Computed values

Formula, Space group, System, Theory, Result
LiTaIr2, Fm-3m, "temperature: 300, doping: 20", a constant relaxation time in r2SCAN with spin-orbit coupling, "n-type Seebeck coefficient S (CRTA, n = 10²⁰ cm⁻³, T = 300 K) -44 uV/K; p-type Seebeck coefficient S (CRTA, p = 10²⁰ cm⁻³, T = 300 K) 27 uV/K"
Th4Pa3Ru3, Pnma, -, r2SCAN meta-GGA, heat of formation -0.4 eV/atom
Hf2CS MAX phase, P63/mmc, -, DFT (PBE), bulk modulus 175 GPa
LiAlO2 (lithium aluminum oxide), P63mc, -, DD-r2SCANH, calculated energy gap 10.6 eV